Calculated properties

When As2 Ga4 P1 Sb1 (No. 82) is calculated with GFN1-xTB (tight binding), the elastic constant C44 is 36.20 GPa, the Poisson's ratio (Hill average) is 0.294, the Vickers hardness (empirical estimate) is 4.296 GPa, the longitudinal speed of sound in a polycrystal is 4.471 km/s, the transverse speed of sound in a polycrystal is 2.415 km/s and the elastic Debye temperature is 275.4 K.
When H5 Ir1 Sr2 (No. 107) is calculated with MACE-MPA-0 (machine-learned potential), the elastic constant C44 is 22.20 GPa, the Poisson's ratio (Hill average) is 0.277, the longitudinal speed of sound in a polycrystal is 3.868 km/s, the transverse speed of sound in a polycrystal is 2.149 km/s and the elastic Debye temperature is 295.1 K.
We ran MACE-MPA-0 (machine-learned potential) on TiV4AlC2 (P-6m2) and found that its elastic constant C44 is 40.19 GPa, its Poisson's ratio (Hill average) is 0.366, its longitudinal speed of sound in a polycrystal is 7.488 km/s, its transverse speed of sound in a polycrystal is 3.444 km/s and its elastic Debye temperature is 499.1 K.
When Ag1 Cu1 Hf2 (No. 99) is calculated with PET-MAD-S 1.6 (machine-learned potential), the elastic constant C44 is 76.27 GPa, the Poisson's ratio (Hill average) is 0.313, the longitudinal speed of sound in a polycrystal is 3.968 km/s, the transverse speed of sound in a polycrystal is 2.070 km/s and the elastic Debye temperature is 262.9 K.